CoPtAl5 (Cm) / EAM (force field) / softest optical mode frequency at q = 0 (negative if unstable) 89.73 cm⁻¹
ZrO2 (P42/nmc), +0.5% uniaxial strain along [110] / PET-OMat-S (machine-learned potential) / softest optical mode frequency at q = 0 (negative if unstable) 88.00 cm⁻¹
Cd8S2Se3Te3 (Pmm2) / SevenNet-l3i5 (machine-learned potential) / softest optical mode frequency at q = 0 (negative if unstable) -97.57 cm⁻¹
HfSiSe₄ (P4̄m2, no. 115) / PBE / softest optical mode frequency at q = 0 (negative if unstable) 44.51 cm⁻¹